## Co4Ti3Ge2Si2 (space group No. 71)
r²SCAN results
quadrupole coupling size (Ge): 36.9 MHz
highest NQR line (Ge): 5.73 MHz
field gradient Vzz (Si): -2.44 ×10²¹ V/m²
field gradient's asymmetry (Si): 0.77